Computed values

At the DFT (r2SCAN) level, triclinic Ir4Pt4CuNi5 (P-1) shows an average distance from Ni to its 12 nearest neighbors of 2.644 angstrom.

At the DFT (PBEsol) level, a (110) film of Cs2LiFeCl6 (about 14 Å thick, with Br for the outermost Cl) shows a mean nearest-neighbour (NN) spacing of 2.616 angstrom, a geometric thickness (center to center of the outermost atoms) of 14.27 angstrom and a shortest interatomic distance between a substituted site and the remainder of the film of 2.393 angstrom.

At the DFT (PBEsol) level, orthorhombic ordered PbSe0.25Te0.5S0.25 (Cmmm) shows an enthalpy of formation of -0.40 eV per atom.

At the HISS+SOC level, a (101)-oriented surface of tetragonal Ir2AuSi2 (I4/mmm) (3.5 Å film) (remark: doubtful: it includes the strain energy of another functional's geometry) shows a surface formation energy of 1.96 J/m2.